Calculated properties

1. Mg4Pd2GaAl (P-6m2, #187): r2SCAN average volume per atom 18.0 Å³ per atom
2. ZrTiCoNiGe2 (Pm, #6): PBEsol average volume per atom 14.3 Å³ per atom
3. RbNa2P (Pmmn, #59): r2SCAN average volume per atom 30.0 Å³ per atom
4. ordered Sn0.6Si0.1Ge0.3 (Imm2, #44): PET-OMAD-S (machine-learned potential) average volume per atom 29.3 Å³ per atom
5. Mg2HgZnS4 (I-42m, #121): HSE06 average volume per atom 22.7 Å³ per atom
6. Hf8Co4Cu3Rh (I4/mmm, #139): PET-OMat-S (machine-learned potential) average volume per atom 16.4 Å³ per atom
7. MgAlInTe4 (Ama2): PET-OMAD-S (machine-learned potential) average volume per atom 32.8 Å³ per atom
8. MgZn2Se2Te (Cm): MACE-MPA-0 (machine-learned potential) average volume per atom 26.8 Å³ per atom
9. Ta6WMo5 (Immm, #71): EAM (force field) average volume per atom 16.7 Å³ per atom
10. Ta5Mo4 (I4/mmm, #139): EAM (force field) average volume per atom 16.8 Å³ per atom
11. HfMoGe (Pnma, #62): SevenNet-0 (machine-learned potential) average volume per atom 17.4 Å³ per atom
12. Ga2AlAs3 (Cc, #9): MACE-MPA-0 (machine-learned potential) average volume per atom 23.6 Å³ per atom